Simulation summary

compound & case & functional & O–N distance to the 2nd nearest N atom [Å] & radial O–N force constant k_r (2nd closest neighbouring N atom) [eV/Å²] \\
\hline
2H-AlN & O_i, charge state q = 0 & r2SCAN & 2.36 & 4.7 \\